PET-MAD-S 1.6 (machine-learned potential) predicts that Bi2SbTe (R-3m, rhombohedral) (remark: doubtful: it relaxed to a cell whose proportions differ from the given one's by over 8%) has a G_Hill of 20.44 GPa, a Young's modulus (Voigt–Reuss–Hill average) of 54.80 GPa, a second-order elastic constant C11 of 84.95 GPa, a second-order elastic constant C12 of 35.35 GPa, a second-order elastic constant C13 of 51.01 GPa and a second-order elastic constant C33 of 71.09 GPa.
MACE-MPA-0 (machine-learned potential) predicts that MgYPdAg (F-43m, cubic) has a G_Hill of 9.89 GPa, a Young's modulus (Voigt–Reuss–Hill average) of 28.31 GPa, a second-order elastic constant C11 of 85.23 GPa, a second-order elastic constant C12 of 59.29 GPa, a second-order elastic constant C44 of 8.25 GPa and a Poisson's ratio (Voigt–Reuss–Hill average) of 0.431.
PET-MAD-S 1.6 (machine-learned potential) gives Ca3Ga2Ge4 (C2/m, monoclinic) a G_Hill of 29.98 GPa, a Young's modulus (Voigt–Reuss–Hill average) of 75.38 GPa, a Poisson's ratio (Voigt–Reuss–Hill average) of 0.257, a longitudinal wave speed c_L in a polycrystal of 4.476 km/s, a v_t (polycrystal) of 2.559 km/s and a Debye temperature from elastic constants of 301.3 K.
PET-OMat-S (machine-learned potential) gives Ag8Sn (I4/mmm, tetragonal) a G_Hill of 18.82 GPa, a Young's modulus (Voigt–Reuss–Hill average) of 52.46 GPa, a second-order elastic constant C11 of 118.3 GPa, a second-order elastic constant C12 of 50.22 GPa, a second-order elastic constant C13 of 77.36 GPa and a second-order elastic constant C33 of 92.26 GPa.
HSE06 gives Sc3AlN4 (P-43m, cubic) a G_Hill of 56.12 GPa, a Young's modulus (Voigt–Reuss–Hill average) of 151.0 GPa, a mixing enthalpy with respect to F-43m AlN and F-43m ScN of 78.60 meV/atom, a Poisson's ratio (Voigt–Reuss–Hill average) of 0.345, a longitudinal wave speed c_L in a polycrystal of 8.365 km/s and a v_t (polycrystal) of 4.067 km/s.
HSE06 gives Nb4Fe2NiPtSn4 (I-4) a G_Hill of 78.22 GPa, a Young's modulus (Voigt–Reuss–Hill average) of 204.2 GPa, a mixing enthalpy with respect to I-42d Nb2FePtSn2 and I-42d Nb2FeNiSn2 of 6.357 meV/atom, a Poisson's ratio (Voigt–Reuss–Hill average) of 0.305, a longitudinal wave speed c_L in a polycrystal of 5.471 km/s and a v_t (polycrystal) of 2.895 km/s.
PET-OMat-S (machine-learned potential) gives K2CaBr4 (C2/m, monoclinic) a G_Hill of 7.12 GPa, a Young's modulus (Voigt–Reuss–Hill average) of 17.98 GPa, a Poisson's ratio (Voigt–Reuss–Hill average) of 0.262, a longitudinal wave speed c_L in a polycrystal of 2.753 km/s, a v_t (polycrystal) of 1.562 km/s and a Debye temperature from elastic constants of 157.2 K.
PET-OMAD-S (machine-learned potential) predicts that Ta4AlGe (I422, tetragonal) has a G_Hill of 91.88 GPa, a Young's modulus (Voigt–Reuss–Hill average) of 236.4 GPa, a second-order elastic constant C11 of 271.4 GPa, a second-order elastic constant C12 of 158.5 GPa, a second-order elastic constant C13 of 128.2 GPa and a second-order elastic constant C33 of 287.5 GPa.
PET-OMAD-S (machine-learned potential) predicts that ZrTi2MoGe8 (C222, orthorhombic) has a G_Hill of 89.30 GPa, a Young's modulus (Voigt–Reuss–Hill average) of 217.0 GPa, an ω_max(Γ) of the simulation cell of 291.7 1/cm, a mixing enthalpy with respect to F222 ZrTiGe4 and F222 TiMoGe4 of -12.18 meV/atom, a Poisson's ratio (Voigt–Reuss–Hill average) of 0.215 and a longitudinal wave speed c_L in a polycrystal of 5.709 km/s.
PET-OMAD-S (machine-learned potential) predicts that Nb8W (I4/mmm) has a G_Hill of 29.29 GPa, a Young's modulus (Voigt–Reuss–Hill average) of 82.79 GPa, a second-order elastic constant C11 of 215.2 GPa, a second-order elastic constant C12 of 130.3 GPa, a second-order elastic constant C13 of 130.7 GPa and a second-order elastic constant C33 of 218.2 GPa.
PET-MAD-S 1.6+D3(BJ) (machine-learned potential) gives ZrSe2 (R-3m) a G_Hill of 19.73 GPa, a Young's modulus (Voigt–Reuss–Hill average) of 49.90 GPa, a second-order elastic constant C11 of 117.4 GPa, a second-order elastic constant C12 of 22.11 GPa, a second-order elastic constant C13 of 9.99 GPa and a second-order elastic constant C33 of 41.54 GPa.
PBEsol gives Ba2Pd2Se3S (Pm) a G_Hill of 17.23 GPa, a Young's modulus (Voigt–Reuss–Hill average) of 45.30 GPa, an ω_max(Γ) of the simulation cell of 308.6 1/cm, a mixing enthalpy with respect to Cmcm BaPdS2 and Cmcm BaPdSe2 of 4.735 meV/atom, a Poisson's ratio (Voigt–Reuss–Hill average) of 0.315 and a longitudinal wave speed c_L in a polycrystal of 3.295 km/s.
r2SCAN gives AlIn3PAsSb2 (Amm2, orthorhombic) a G_Hill of 28.55 GPa, a Young's modulus (Voigt–Reuss–Hill average) of 72.98 GPa, a mixing enthalpy with respect to Amm2 Al4PAsSb2 and Amm2 In4PAsSb2 of 19.79 meV/atom, a Poisson's ratio (Voigt–Reuss–Hill average) of 0.278, an estimated Vickers hardness (empirical correlation) of 4.311 GPa and a longitudinal wave speed c_L in a polycrystal of 4.277 km/s.
MACE-MPA-0 (machine-learned potential) predicts that YScAg4 (Cmmm) has a G_Hill of 35.85 GPa, a Young's modulus (Voigt–Reuss–Hill average) of 94.18 GPa, a Poisson's ratio (Voigt–Reuss–Hill average) of 0.314, a longitudinal wave speed c_L in a polycrystal of 4.157 km/s, a v_t (polycrystal) of 2.167 km/s and a Debye temperature from elastic constants of 263.8 K.
PET-OMAD-S (machine-learned potential) predicts that Sr2Pt4Si3 (I-4m2, tetragonal) has a G_Hill of 40.19 GPa, a Young's modulus (Voigt–Reuss–Hill average) of 108.3 GPa, a second-order elastic constant C11 of 172.2 GPa, a second-order elastic constant C12 of 72.10 GPa, a second-order elastic constant C13 of 96.16 GPa and a second-order elastic constant C33 of 200.4 GPa.
PET-OMAD-S (machine-learned potential) gives Hf3ZrPd2 (P4mm) a G_Hill of 42.68 GPa, a Young's modulus (Voigt–Reuss–Hill average) of 115.5 GPa, a second-order elastic constant C11 of 189.0 GPa, a second-order elastic constant C12 of 83.99 GPa, a second-order elastic constant C13 of 121.7 GPa and a second-order elastic constant C33 of 142.5 GPa.
PET-MAD-S 1.6 (machine-learned potential) gives Rb2BaCd2Se2S2 (Cm, monoclinic) a G_Hill of 9.94 GPa, a Young's modulus (Voigt–Reuss–Hill average) of 25.18 GPa, an ω_max(Γ) of the simulation cell of 274.3 1/cm, a mixing enthalpy with respect to C2/m Rb2BaCd2Se4 and C2/m Rb2BaCd2S4 of 2.073 meV/atom, a Poisson's ratio (Voigt–Reuss–Hill average) of 0.266 and a longitudinal wave speed c_L in a polycrystal of 2.707 km/s.
PET-OMat-S (machine-learned potential) predicts that NiAg8 (I4/mmm) has a G_Hill of 24.36 GPa, a Young's modulus (Voigt–Reuss–Hill average) of 67.39 GPa, a second-order elastic constant C11 of 137.2 GPa, a second-order elastic constant C12 of 63.02 GPa, a second-order elastic constant C13 of 88.82 GPa and a second-order elastic constant C33 of 111.4 GPa.
PET-OMat-S (machine-learned potential) predicts that MgTiNi2Bi2 (I-42d) has a G_Hill of 46.89 GPa, a Young's modulus (Voigt–Reuss–Hill average) of 119.2 GPa, a second-order elastic constant C11 of 152.0 GPa, a second-order elastic constant C12 of 54.97 GPa, a second-order elastic constant C13 of 53.55 GPa and a second-order elastic constant C33 of 151.2 GPa.
PET-MAD-S 1.6 (machine-learned potential) predicts that ThPo2Br2 (C2/m, monoclinic) has a G_Hill of 10.96 GPa, a Young's modulus (Voigt–Reuss–Hill average) of 28.34 GPa, a Poisson's ratio (Voigt–Reuss–Hill average) of 0.293, a longitudinal wave speed c_L in a polycrystal of 2.252 km/s, a v_t (polycrystal) of 1.218 km/s and a Debye temperature from elastic constants of 122.1 K.
PET-MAD-S 1.6 (machine-learned potential) gives Ga2Al10AsP7Sb4 (Cm, monoclinic) a G_Hill of 37.38 GPa, a Young's modulus (Voigt–Reuss–Hill average) of 94.62 GPa, an ω_max(Γ) of the simulation cell of 447.6 1/cm, a mixing enthalpy with respect to P3m1 GaAl5As4Sb2 and P3m1 GaAl5P4Sb2 of 3.600 meV/atom, a Poisson's ratio (Voigt–Reuss–Hill average) of 0.266 and an estimated Vickers hardness (empirical correlation) of 5.644 GPa.
PET-OMat-S (machine-learned potential) predicts that Ru5NiIr5Co (Imm2, orthorhombic) has a G_Hill of 177.1 GPa, a Young's modulus (Voigt–Reuss–Hill average) of 438.3 GPa, an ω_max(Γ) of the simulation cell of 234.3 1/cm, a mixing enthalpy with respect to Immm Ru5Ir6Co and Immm Ru5Ni6Co of 10.09 meV/atom, a Poisson's ratio (Voigt–Reuss–Hill average) of 0.238 and a longitudinal wave speed c_L in a polycrystal of 5.666 km/s.
MACE-MPA-0 (machine-learned potential) gives KNaCu2Te2 (P-3m1, trigonal) a G_Hill of 15.79 GPa, a Young's modulus (Voigt–Reuss–Hill average) of 40.04 GPa, a second-order elastic constant C11 of 86.41 GPa, a second-order elastic constant C12 of 35.74 GPa, a second-order elastic constant C13 of 9.88 GPa and a second-order elastic constant C33 of 27.56 GPa.
PET-OMat-S (machine-learned potential) gives ZrTi3Ni4In2Sb2 (C2, monoclinic) a G_Hill of 63.45 GPa, a Young's modulus (Voigt–Reuss–Hill average) of 160.1 GPa, an ω_max(Γ) of the simulation cell of 253.8 1/cm, a mixing enthalpy with respect to I-42d Ti2Ni2InSb and I-42d Zr2Ni2InSb of 12.46 meV/atom, a Poisson's ratio (Voigt–Reuss–Hill average) of 0.261 and a longitudinal wave speed c_L in a polycrystal of 5.204 km/s.